Calculations on thermal ALD of RuSi on Ru/Si-terminated CsCl-type RuSi(110) from Ru(EtCp)2, then SiH3Cl (doses: 10 Pa for 2 s then 100 Pa for 10 s, with 5 s purges) with a mean-field microkinetic model on RPBE//rev-vdW-DF2 (worse than guessing on published processes) (remark: this model missed its lab check; growth from the precursor alone may be false; the model has no sink for the precursor's carbon, so any that stays limits growth; saturation is unsure, as dense layers rebuild the surface; no growth of RuSi; that may be false, as this functional puts deposition too far uphill) yield a net Ru growth per cycle (400 °C) of 0.00 atoms/nm² and a net Si growth per cycle (400 °C) of 0.00 atoms/nm².

With a mean-field microkinetic model on RPBE//rev-vdW-DF2 (worse than guessing on published processes), we obtain for thermal ALD of Ru on Ru(10-15) from Ru(acac)3, then Al(CH3)3 (doses: 10 Pa for 2 s then 100 Pa for 10 s, with 5 s purges, acac: acetylacetonate) (remark: this model missed its lab check; every site acts as a step edge in the model; the precursor already loosens a ligand as it lands; the model has no sink for the precursor's carbon, so any that stays limits growth; no growth of Ru, with solid C favoured; that may be false, as this functional puts deposition too far uphill) a net Ru growth per cycle (100 °C) of 0.00 atoms/nm², a net Ru growth per cycle (200 °C) of 0.00 atoms/nm², a net Ru growth per cycle (300 °C) of 0.00 atoms/nm² and a net Ru growth per cycle (400 °C) of 0.00 atoms/nm².